When Ru(Me-amd)(CO) adsorbed on Ru(10-15) precovered with 11.8 O per nm² (1.35 nm² cell, Me-amd: N,N'-dimethylacetamidinate) is calculated with r²SCAN+rVV10//rev-vdW-DF2 (remark: the same calculation in rev-vdW-DF2 missed its lab check on clean surfaces; the search may have missed a lower arrangement of the layer; it binds differently on the clean surface), the change in adsorbate binding energy from the clean surface (positive = weakened, negative = strengthened) is 2.68 eV.